Cd3Hg3S4Se2 (P3m1) | PET-OMAD-S+D3(BJ) (machine-learned potential) (remark: without LO-TO splitting) | maximum zone-center phonon frequency (no LO-TO splitting) 297 cm-1
HfSnS₄ (P3̄m1) | rVV10 | cell volume per atom 23.2 A^3/atom